According to r2SCAN, Ca2 Ga1 N3 Sn1 [P2₁/c] has a formation energy of -0.73 eV/atom.

According to r2SCAN, Pt2MoO7 [C2] has a formation energy of -1.13 eV/atom.

At the r2SCAN+rVV10 level, Ga3 Se4 [C2/m] shows a formation energy of -0.67 eV/atom.

According to r2SCAN+rVV10, Cu1 Mn1 P2 Zn1 [P2₁/c] has a formation energy of -0.27 eV/atom.